First-principles data

Task: estimate the r2SCAN+U result for Ba<sub>4</sub>CoRe<sub>2</sub>O<sub>12</sub> (space group R-3m).
Answer: electrons per atom (filled shells, O 2p) 5.0 and band centre from the valence band top (filled shells, O 2p) -2.74 eV